Simulation summary

(NH<sub>4</sub>)<sub>2</sub>Cu<sub>2</sub>P<sub>6</sub>O<sub>18</sub>·8H<sub>2</sub>O (space group P-1, no. 2) was studied in r²SCAN+U+rVV10, where its total magnetic moment per atom equals 0.02 μ_B/atom.
Within DFT (r2SCAN), Nb4 Rh5 Zn1 (space group P4/mmm, no. 123) is found to have a ⟨V<sub>Bader</sub>⟩(Nb) of 13.5 Å3, a ⟨V<sub>Bader</sub>⟩(Rh) of 17.4 Å3 and a ⟨V<sub>Bader</sub>⟩(Zn) of 10.8 Å3.
Within r²SCAN+U+rVV10, Cl6 In1 Sn1 Ti1 (space group C2, no. 5) is found to have a magnetisation μ<sub>0M</sub> of 0.046 T.
Within DFT (r2SCAN), Au6 Ca2 Sr1 (space group Immm, no. 71) is found to have a reflectivity for light of wavelength 450 nm of 49 %, a reflectivity for light of wavelength 550 nm of 50 %, a reflectivity for light of wavelength 633 nm of 48 % and a reflectivity for light of wavelength 650 nm of 48 %.